Calculated properties

1. OH-terminated m-HfO2(-111) (terminal OH: 2.3 nm⁻², bridging OH: 2.3 nm⁻²), surface O atom (bonded to 3 Hf, and to Zr of the adsorbate; 1.4 Å below the adsorbate-free surface's top heavy atom) beside the adsorbed product of the step O-H* + O-Zr(C5H5)(NMe2)2* → (O)2Zr(C5H5)(NMe2)* + HNMe2 (earlier: ZrCp(NMe2)3 binds at O-H and loses NMe2 as HNMe2), coverage 0.76 × 10¹⁴ cm⁻²: HSE06 ΔSCF on r2SCAN+rVV10 geometries (remark: its lab check passed, but had no case like this; the product may have lower forms) O 1s BE (vs. E_vac of the adsorbate-free surface, one-point calibration to experiment) 534.79 eV, XPS chemical shift of O 1s from the substrate component -0.41 eV
2. α-cristobalite SiO2(101) with 4.9 single silanols per nm², surface O atom (bonded to Si, and to Ga of the adsorbate; 0.4 Å below the adsorbate-free surface's top heavy atom) beside the adsorbed product of the step O-GaMe2* + NH3 → O-GaMe(NH2)* + CH4 (earlier: GaMe3 binds at O-H and loses Me as CH4), coverage 0.61 per nm²: PBEsol ΔSCF on r2SCAN+rVV10 geometries (remark: its lab check passed, but had no case like this; the product may have lower forms) O 1s BE (vs. E_vac of the adsorbate-free surface, one-point calibration to experiment) 536.97 eV, XPS chemical shift of O 1s from the substrate component -0.97 eV